Simulation summary

formula & space group & case & method & result \\
\hline
Mg$_3$Cd$_3$S$_4$Se$_2$ & P3m1 & - & r2SCAN meta-GGA & Voigt–Reuss–Hill shear modulus 17.74 GPa; E$_{VRH}$ 48.19 GPa; C11 81.97 GPa; C12 47.54 GPa; C13 40.77 GPa \\
La3RuPb & Pm-3m & on the lattice of La3RuSn & r2SCAN meta-GGA & mean density of states in a window of roughly ±0.2 eV centred on E$_F$ 0.520 states/eV per atom; Voigt–Reuss–Hill shear modulus 27.83 GPa; E$_{VRH}$ 71.80 GPa; C11 97.05 GPa; C12 37.04 GPa; C44 26.46 GPa \\
MnTiCl$_6$ & R-3 & - & r2SCAN meta-GGA & mean atomic volume 22.6 A^3/atom \\
Nb$_3$WCo$_2$Ge$_3$ & Amm2 & - & DFT (PBEsol) & net magnetization 0.04 μB/atom \\